Computed values

intermetallic Sc2MoMn (110) surface (P4mm, tetragonal), t_film = 8.5 Å | r²SCAN+rVV10 | surface energy γ: 1.7 J m⁻²
intermetallic Mg3WRh4 (100) surface (I4/mmm, tetragonal), t_film = 4.3 Å | MACE-MPA-0 (machine-learned potential) | surface energy γ: 1.5 J m⁻²
intermetallic V2Pd (100) surface (P4/nmm, tetragonal), t_film = 4.4 Å | DFT-PBEsol | surface energy γ: 2.5 J m⁻²
intermetallic Zr2Ta2Rh (101) surface (I4/mmm, tetragonal), t_film = 6.5 Å | DFT-PBEsol | surface energy γ: 2.4 J m⁻²
intermetallic TiTa2Nb6 (001) surface (C2/m, monoclinic), t_film = 20.1 Å | DFT-PBEsol | surface energy γ: 2.8 J m⁻²
intermetallic RhCu3Ga3 (0001) surface (P6_3/m, hexagonal), t_film = 6.2 Å | DFT-PBEsol | surface energy γ: 1.2 J m⁻²
HgZn2S3 (mercury zinc sulfide) (R3m, rhombohedral), (11-20) surface plane, t_film = 7.8 Å | mBEEF (remark: doubtful: it includes the strain energy of another functional's geometry) | surface energy γ: 0.3 J m⁻²
InGa3N2As2 (R3m), (11-20) surface, 7.2 Å film | DFT (LDA) (remark: doubtful: it includes the strain energy of another functional's geometry) | surface energy γ: 0.2 J m⁻²